Calculated properties

According to PET-OMat-S (machine-learned potential), ordered Ta0.5Nb0.5B2 in #47 has an energy relative to the P6/mmm ordering of 1.302 meV/atom. According to MACE-MPA-0 (machine-learned potential), MgSiB4 in #47 has an energy relative to the P6/mmm ordering of 16.59 meV/atom.